Calculated properties

Within HISS + one-dimensional multiphonon theory with HSE06 coupling, Nb at the Hf position (NbHf) in monoclinic hafnia (overall spin moment 1 μB when the defect charge is 0, 2 μB when it is -1) (remark: such values missed their lab check badly, and real capture can be far faster) is found to have a direct multiphonon capture cross-section at 300 K (electron capture at charge 0) of 5.2e-16 cm².